Simulation summary

compound, case, method, computed Eg (direct) [eV]
Pt3SSe5, sheet, DFT (LDA), 1.371